{"compound": "hexagonal La2O3", "space_group": "P-3m1", "system": "Hf on La's site next to Hf on La's site, charge -1, spin 1/2, about C1 symmetry, nucleus: Hf with 5 O at 2.05 to 2.16 Å, part of the defect, 7.63 Å from the atom with the most spin", "method": "DFT-HSE06", "remark": "this charge is never the stable one; the cell is far too small for this state; the isotropic part lacks core polarization", "principal ¹⁷⁷Hf hyperfine value (smallest in size) [MHz]": 4.25, "principal ¹⁷⁷Hf hyperfine value (middle in size) [MHz]": 4.29, "principal ¹⁷⁷Hf hyperfine value (largest in size) [MHz]": 4.41}
{"compound": "adsorbed O3 on Rh(211) (cyclopentadienyl precoverage 1.7 nm⁻²)", "system": "periodic surface cell of 1.78 square nanometres", "method": "rev-vdW-DF2", "remark": "an adsorbed state may be short-lived; it may split as it lands; the search may have missed a lower arrangement of the layer", "shortest bond from adsorbate O to surface Rh [Å]": 1.92, "longest O-O bond length within the adsorbate [Å]": 1.45}
{"compound": "CrF3(01-12) at its fivefold site", "system": "reaction Cr(CH3)* + F* + CH4(g) → Cr(CH3)2* + HF(g) at a top Cr atom (originally bonded to 5 F), 1.27 nm² cell", "method": "rev-vdW-DF2//r²SCAN+rVV10", "remark": "not checked against measurements; a state may be metastable; its electronic state is in doubt", "reaction energy of the ligand's uptake [eV]": 2.26}
{"compound": "fluorinated m-ZrO2(-111) (18.0 F/nm²)", "system": "recoil ejection of F from the surface, T = 0 K, cell area A = 1.33 nm², outward recoil ⊥ surface, F bound to 2 substrate Zr atoms, height −0.86 Å relative to the topmost atom", "method": "RPBE on r²SCAN geometries", "remark": "not checked against measurements", "frozen-atom removal energy (to take neutral F far away with every atom frozen) [eV]": 6.37}
{"compound": "adsorbate-free Mo(110)", "system": "C atom (bonded to 3 H and C; C-C 1.52 Å) of intact adsorbed Hf(OEt)4, adsorbate coverage of 0.65 per nm²", "method": "r²SCAN ΔSCF on r²SCAN+rVV10 geometries", "remark": "not checked against measurements", "initial-state part of the C 1s shift (relative to C bonded to 3 H and C in gaseous Hf(OEt)4, 1.52 Å from its heavy neighbour, after adding the adsorbate-free surface's work function) [eV]": 0.80}
{"compound": "Si_Hf near the a-HfO2/a-SiO2 interface", "system": "0.3 Å deep in the a-HfO2 layer measured from interface 2, bonded to 7 O", "method": "HISS", "remark": "one site in one model; the glass itself may hold the carrier; not converged with the cell's size; the same calculation in HSE06 missed its lab check", "transition level above valence band of amorphous HfO2 (0/-2) [eV]": 5.69}
{"compound": "Nb_3 on Ru(0001) with 1 ML of H in fcc hollows", "method": "r²SCAN+rVV10", "remark": "this method missed its lab check; reactions weren't searched for, so a lower one may exist", "energy of a form that breaks surface bonds, relative to the lowest intact form [eV]": -3.80}
{"compound": "Ir growth on Ir(211) by thermal ALD with (EtCp)Ir(cod)–O2–H2 cycles", "system": "doses: 10 Pa for 2 s then 100 Pa for 10 s then 100 Pa for 10 s, with 5 s purges, cod: 1,5-cyclooctadiene", "method": "a mean-field microkinetic model on RPBE//rev-vdW-DF2 (worse than guessing on published processes)", "remark": "this model missed its lab check; every site acts as a step edge in the model; the precursor already loosens a ligand as it lands; the model has no sink for the precursor's carbon, so any that stays limits growth; etching, with solid C favoured; that may be false, as this functional puts deposition too far uphill; etching may be this functional's error", "net Ir growth per cycle (200 °C) [atoms/nm²]": -7.8}
{"compound": "ferroelectric orthorhombic hafnia", "system": "Al substitutional on Hf neighboring a N substitutional on O, charge +1, spin 1/2, on the O site with 3 Hf at a mean 2.10 Å, about C1 symmetry, nucleus: Hf with 7 O at 2.09 to 2.29 Å, 3.12 Å from the atom with the most spin", "method": "DFT-HSE06", "remark": "the electron may be partly the host's own; the isotropic part lacks core polarization", "principal ¹⁷⁷Hf hyperfine value (smallest in size) [MHz]": 21.4, "principal ¹⁷⁷Hf hyperfine value (middle in size) [MHz]": 21.5, "principal ¹⁷⁷Hf hyperfine value (largest in size) [MHz]": 27.8}
{"compound": "gallium zinc oxide (amorphous, 1 Ga per 5 Zn)", "system": "O atom (bonded to 1 Ga and 3 Zn; 2.66 Å from the defect) at an O vacancy holding one H (charge -1; as H on metal; the missing O was bonded to 1 Ga and 3 Zn; nearest metals Ga at 1.6 Å, Zn at 1.7 Å, Zn at 2.1 Å, Zn at 2.2 Å and Zn at 3.0 Å)", "method": "DFT-r2SCAN", "remark": "not checked against measurements; a learned potential made the glass; it may ionize in a larger cell; metals trap two of the electrons, and in HSE06 such forms are almost never as stable as charge +1; without the cell's charged background, about 0.2 eV higher per unit of positive charge; with the core hole its sign may differ", "initial-state O 1s binding-energy shift (relative to its element's mean in the defect-free film) [eV]": 0.83, "initial-state O 1s binding-energy shift (relative to the same atom without the defect) [eV]": -0.14}
{"compound": "isolated Mo atom dissolved in compacted a-SiO2", "system": "charge q = +1, average of all cells", "method": "DFT-r2SCAN", "remark": "not checked against measurements; the glass is a bond-switching model; an electronic state is unsure", "barrier to migrate 10 Å from its lowest site [eV]": 1.34}
{"compound": "alpha-Al2O3", "space_group": "R-3c", "system": "Co on Al's site, charge +1, spin 1/2, about C3 symmetry, nucleus: Al with 6 O at 1.84 to 2.04 Å, 3.57 Å from the atom with the most spin, mean of 3 alike", "method": "r²SCAN on HSE06 geometries", "remark": "the isotropic part lacks core polarization", "isotropic ²⁷Al hyperfine coupling a [MHz]": 0.87, "axial ²⁷Al hyperfine coupling b (A∥ = a + 2b) [MHz]": 0.65}